Simulation summary

HSE06 ΔSCF on r²SCAN+rVV10 geometries run on dehydrated a-SiO₂ surface carrying free OH groups (1.4 per nm²) alongside strained, exposed Si atoms, C atom (bonded to 3 H and Al; C-Al 1.94 Å) of intact adsorbed AlMe2(OiPr), coverage 0.69 × 10¹⁴ cm⁻² (remark: not checked against measurements; one small patch, and a learned potential made the glass; the surface is metastable, as it has a lower form; at best metastable, as a reacted form is lower) finished: core-level C 1s binding-energy shift (relative to C bonded to 3 H and Al in gaseous AlMe2(OiPr)) = -0.75 eV